W (space group Pm-3n, #223), in the A15 form by DFT (r2SCAN) => unit-cell parameter a 5.051 Å; vs measured: a = 5.036 Å (β, cubic, possibly oxygen-stabilised)
α-cristobalite SiO2(101) with 4.9 single silanols per nm², band of the bend of OH bonded to Si (mixed with the Si-O stretch of OH bonded to Si; 3 modes per cell) at the reacting site after the step O-HfCl3* + O → O-HfOCl2* + Cl (earlier: HfCl4 binds at O-H and loses Cl as HCl), 1.6 nm² cell by DFT (PBEsol) (remark: such values missed their lab check in r2SCAN+rVV10; the product may have lower forms) => intensity-weighted band center in the harmonic approximation 908 cm⁻¹
surface Al(CH3)3 splitting into Al(CH3)2 and CH3, all adsorbed, on Al/Ir-terminated IrAl(110) precovered with 7.8 Cl per nm², surface cell area 1.02 nm² by rev-vdW-DF2 (remark: this method missed its lab check on clean surfaces' barriers; the layer rearranges into a higher form than its reference, and a lower one may exist; it may split as it lands; only an estimate, as no saddle converged) => activation barrier relative to the adsorbed reactant 0.36 eV
single Ga atom on suspended single-layer 1H-MoS2 with one V_S in the top face, as adsorbed, incident from above by r2SCAN+rVV10 => minimum Ga–S distance 3.11 Å
OsAl (space group Pm-3m, #221), free-standing 3.15 nm thick (100) film, 21-layer slab, Al-terminated on both sides by PBEsol on rescaled r2SCAN geometries (remark: not checked against measurements) => formation energy per atom relative to the bulk compound at 0 K (chemical potential of excess atoms taken from aluminum metal) 0.057 eV atom⁻¹, excess energy per unit nominal surface area at 0 K with metallic aluminum as the reference for surplus atoms 1.08 J/m2
Si0.5Ge0.5(100)-(2×1):H with one H per dimer atom, C atom (in C9H17N2Zr; bonded to 3 H and N; one of 4 alike) of the adsorbed product of the step Si-H* + ZrCp(NMe2)3 → Si-Zr(C5H5)(NMe2)2* + HNMe2, θ = 0.82 nm⁻² by r2SCAN ΔSCF on r2SCAN+rVV10 geometries (remark: its lab check passed, but had no case like this; one random arrangement of the alloy; the product may have lower forms) => E_B(C 1s) (adsorbate-free surface E_vac = 0, calibrated to one experimental line) 290.46 eV
MoN (space group Pnma, #62), carbon interstitial (C_{i}), energetically preferred kick-out site, C on the N site with the N atom pushed off-lattice, C coordinated by 6 Mo by DFT (r2SCAN) (remark: rough, from a coarse k-mesh) => relaxation volume 11.0 Å^3
one adsorbed P atom on an Mo(100) substrate by DFT (PBEsol) (remark: the same calculation in r2SCAN+rVV10 missed its lab check on barriers) => E_d (hopping, easiest direction) 1.698 eV
a Si vacancy near the interface of SiO2 on 4H-SiC(1-100), 1.1 Å into the 4H-SiC from interface 2, at a site bonded to 3 C + 1 O by hybrid DFT (HSE06) (remark: one site in one model; the defect moves or rebonds away from this site; this method missed its lab check) => effective electron correlation energy, U_eff, of the defect in charge state +1 0.45 eV
a Si dangling bond (backed by two Si and one O) near the interface of SiO2 on Si0.75Ge0.25(001) strained to Si, 0.7 Å into the Si0.75Ge0.25 from interface 2, total charge 0, reaction: Si• + H2O → Si-OH + H by r2SCAN+rVV10 + transition-state theory with a kT/h prefactor (remark: one path at one site in one model; the bonds that change differ from those named; the released atom ends up bonded, not free; only one step of a longer route, starting from an intermediate; not checked against measurements) => log10 k_r (s⁻¹, ZPE-corrected, T = 125 °C) 0.5, log10 k_r (s⁻¹, ZPE-corrected, T = 400 °C) 5.8
orthorhombic Hf0.5Zr0.5O2(100) on amorphous SiO2, O atom (bonded to 2 Hf at 2.07 to 2.32 Å and 2 Zr at 2.10 to 2.28 Å; 2.5 Å from the defect's centre; 5.4 Å into the orthorhombic Hf0.5Zr0.5O2 from the interface) at an O vacancy (charge 0; 4.5 Å into the orthorhombic Hf0.5Zr0.5O2 from the interface) in a stack by PBEsol ΔSCF on HSE06 geometries (remark: atoms' shifts narrowly missed their lab check; one small model of the interface; the alloy is an ordered stand-in) => defect-induced shift in the O 1s binding energy of the same atom 0.04 eV, initial-state part of the defect-induced O 1s BE shift (same atom, with vs. without the defect) 0.13 eV, final-state relaxation contribution to the O 1s BE shift vs. the same atom with no defect -0.09 eV
hydrolytic cleavage of Si-O in Si(OH)3-OH facilitated by H2SO4, in water, 1 M pre-complexed etchant, +3 explicit H2O, associative route, alternative to the lowest route found by LC-ωPBE-D3(BJ)/SMD//B3LYP-D4 (remark: this method missed its lab check) => Gibbs free energy barrier at 25 °C (largest rise from the reactants or any preceding minimum) 63.8 kJ mol⁻¹
HNMe2 adsorbed on Ge(100)-(2×1), with one SH and one H on each dimer, and every SH on the same side of the row, molecular adsorption, coverage 0.78 nm⁻² by r2SCAN+rVV10 (remark: at best metastable, as a reacted form is lower in r2SCAN+rVV10) => deformation energy of the substrate 0.03 eV, adsorbate strain energy (distortion/interaction analysis) 0.00 eV, interaction energy of adsorbate and substrate frozen in their adsorbed geometries -0.46 eV, dispersion component of the adsorption energy from the nonlocal correlation functional -0.20 eV
the reaction SiH3Cl* → SiH3* + Cl* on Ni/Si-terminated NiSi(111) precovered with 1.7 CH2CHCH2 per nm², 1.16 nm² cell by RPBE//rev-vdW-DF2 (remark: the reactant is unbound in this method, so this means little) => activation barrier relative to the adsorbed reactant 0.28 eV
gaseous AlCl(NH3), name: amminechloroaluminium by binary-encounter-Bethe (BEB) theory on G0W0 levels//ωB97X-D3(BJ) (remark: this method missed its lab check) => maximum total electron-impact ionization cross section 11.0 Å²
AlN, scandium-hydrogen pair (Sc_{Al}–H_{i}), total magnetic moment 1 μB for q = 0 and 0 μB for q = -1 by DFT (r2SCAN) (remark: one charge is never the lowest (negative U); such energies were too low in their lab check) => vertical optical emission energy, conduction band to defect, charge 0 before capture 2.17 eV, Franck-Condon photoionization energy for electron release from charge -1 4.22 eV, E_em for hole capture at q = -1 (vertical, if radiative) 0.68 eV, E_abs for hole photoemission to the valence band from q = 0 (vertical) 2.74 eV
amorphous In-Ga mixed oxide with a molar In-to-Ga ratio of 1:5, Ga atom (neighbours O at 1.82, 1.83, 1.85 and 1.87 Å; nearest metal Ga at 3.03 Å), pristine, quenched model 4 by r2SCAN ΔSCF (remark: not checked against measurements; a learned potential made the glass) => core-electron binding energy shift ΔCEBE of Ga 2p from the Ga mean in the defect-free film -0.01 eV
the gas-phase ligand exchange TiH2Cl2 + SiH4 → TiH3Cl + SiH3Cl by collision-limit rate theory on ωB97M-V//ωB97X-D3(BJ) (remark: not checked against measurements; no saddle was found, and the real rate may be far lower; the pair may lose H2 instead; one step's saddle wasn't found in DFT) => log10 of an upper limit on the reaction probability per collision at 100 °C in the high-pressure limit -15.7, log10 of an upper limit on the reaction probability per collision at 200 °C in the high-pressure limit -12.3, log10 of an upper limit on the reaction probability per collision at 300 °C in the high-pressure limit -10.1, log10 of an upper limit on the reaction probability per collision at 400 °C in the high-pressure limit -8.5
AlSb, zirconium substituting for aluminum (ZrAl), [defect] = 1×10²⁰ cm⁻³, q = +1, ignoring scattering from mobile carriers by PBEsol (partly with r2SCAN force constants) + T-matrix and Boltzmann transport (remark: the same calculation in r2SCAN missed its lab check on dopants that give free carriers) => lattice thermal conductivity at 300 K with defect scattering from the mass difference only 30.5 W/m·K
HfO2 (space group Pca21, #29), tantalum-zirconium pair (TaHf–ZrHf), charge -1, spin 1, about C1 symmetry, nucleus: Hf with 7 O at 2.05 to 2.22 Å, 3.46 Å from the atom with the most spin by r2SCAN on HSE06 geometries (remark: hardly checked against measurements for such a metal; the electron may be partly the host's own; the isotropic part lacks core polarization) => A_iso(¹⁷⁷Hf) 8.78 MHz, ¹⁷⁷Hf anisotropic hyperfine parameter b (A∥ = a + 2b) -0.29 MHz
In diffusion along the coincidence interface of Cu(111) with N-terminated WC-type TaN(0001), matched at 4:3 surface cells, rotated by 30°, TaN strained by -0.6% and -0.6% by RPBE (remark: the same calculation in r2SCAN missed its lab check; an idealized interface) => segregation energy from the Cu lattice interior, most stable bulk site as reference (negative = stable segregation) -0.10 eV
Nb in place of one Ta atom in the top plane of the Ta(110) surface by RPBE on rescaled rev-vdW-DF2 geometries (remark: the same calculation in rev-vdW-DF2 missed its lab check on pure metals) => Nb-for-Ta substitution energy vs. solid niobium and tantalum -0.20 eV, seg. energy (ref. like site at depth 4.6 Å, negative favors this site) -0.19 eV
amorphous phase of In-Ga-Zn-O with 1:1:2 cation stoichiometry, O atom (bonded to 2 Ga and 1 Zn; 3.45 Å from the defect) at interstitial H (charge -1; as a hydroxyl; nearest metals Ga at 2.3 Å, Zn at 2.4 Å, In at 3.0 Å, Ga at 3.1 Å and In at 3.1 Å) by DFT (r2SCAN) (remark: such values missed their lab check; a learned potential made the glass; it may ionize in a larger cell; metals trap two of the electrons, and in HSE06 such forms are almost never as stable as charge +1) => ¹⁷O quadrupole coupling C_Q (eQV_zz/h) 5.43 MHz, electric-field-gradient (EFG) asymmetry η 0.56
wurtzite GaN (space group P63mc), interstitial Ru, charge +1, spin 1/2, about Cs symmetry, nucleus: Ga with 4 N at 1.83 to 2.08 Å and 1 Ru at 2.28 Å, 2.28 Å from the atom with the most spin by PBEsol on HSE06 geometries (remark: this charge is never the stable one; the isotropic part lacks core polarization) => isotropic hf interaction constant a of ⁶⁹Ga -28.1 MHz, ⁶⁹Ga anisotropic hyperfine parameter b (A∥ = a + 2b) 0.96 MHz
HI* + Cl* → HCl* + I* on Rh(111) predosed to 6.0 Cl per nm², surface cell area 1.01 nm² by rev-vdW-DF2 (remark: not checked against measurements) => energy of reaction with all species adsorbed separately -0.60 eV
a 4-atom Sb cluster on bare Si(100), with buckled dimers (p(2×2)), lowest form found, unreacted with the surface by rev-vdW-DF2 (remark: the same calculation in r2SCAN+rVV10 missed its lab check; the intact adatom is only metastable) => energy gain per atom on clustering of isolated adatoms (positive if clustering is favorable) 0.60 eV, detachment energy of one atom to an isolated adatom 1.25 eV
baddeleyite (ZrO2), nickel interstitial (Ni_{i}), BTE-RTA, T = 300 K, q = +2, n_def = 1e20 cm⁻³, carrier-phonon scattering not included by r2SCAN + T-matrix and Boltzmann transport (remark: this method missed its lab check on dopants that give free carriers; the defect's scattering is probably a little low; the host's anharmonic force constants fit less well than usual) => cut-off frequency below which phonon modes account for 50% of the lattice heat conduction 2.7 THz, mean free path below which phonons carry 50% of the heat 26 nm
Hf(CH3O)(MeCp)(CH3) adsorbed on Si-terminated HfSi(210) (axes b < c < a) by rev-vdW-DF2 => r(Hf–O) within the adsorbate 2.09 Å, r(C–O) within the adsorbate 1.43 Å
gaseous BBr3(NHMe2), name: tribromo(dimethylamine)boron by binary-encounter-Bethe (BEB) theory on G0W0 levels//ωB97X-D3(BJ) (remark: not checked against measurements) => Maxwellian electron-impact ionization rate coefficient at T_e = 2 eV 9e-16 m³/s, Maxwellian electron-impact ionization rate coefficient at T_e = 3 eV 6.8e-15 m³/s, Maxwellian electron-impact ionization rate coefficient at T_e = 5 eV 4e-14 m³/s, Maxwellian electron-impact ionization rate coefficient at T_e = 10 eV 1.9e-13 m³/s
GaAs, beryllium-vacancy pair (BeGa–VAs), lowest-energy configuration for each charge state by hybrid DFT (HSE06) => relaxation volume of the defect with charge 0 -18.9 Å^3, biaxial strain coefficient of the defect formation energy ((001) plane, tensile positive), lowest value over all orientations, charge state 0 68 meV/%, largest (most positive or least negative) strain derivative of the formation energy among defect orientations, (001) biaxial tension, q = 0 157 meV/%, strain sensitivity of the defect formation energy under [110] uniaxial tensile stress, signed minimum over orientations (q = 0) 10 meV/%, strain derivative of the defect formation energy for uniaxial stress along [110] (tensile strain positive), charge state 0, maximum over defect orientations 143 meV/%
amorphous Ga-Zn oxide (Ga:Zn = 1:2), O atom (bonded to 1 Ga and 3 Zn; 3.20 Å from the defect) at interstitial H (charge -1; as H on metal; nearest metals Zn at 1.6 Å, Zn at 1.7 Å, Ga at 2.7 Å, Zn at 3.0 Å and Ga at 3.5 Å) by HSE06 on r2SCAN geometries (remark: such values missed their lab check; a learned potential made the glass; usually not the lowest form at this charge; includes a lasting rearrangement of the glass) => ¹⁷O quadrupole coupling C_Q (eQV_zz/h) 2.79 MHz
bare Cu(111), C atom (bonded to H, 2 C and Zr; one of 5 alike) of intact adsorbed ZrCp(NMe2)3, coverage 0.67 per nm² by r2SCAN ΔSCF on r2SCAN+rVV10 geometries (remark: not checked against measurements) => initial-state part of the C 1s shift (relative to C bonded to H, 2 C and Zr in gaseous ZrCp(NMe2)3, after adding the adsorbate-free surface's work function) 1.80 eV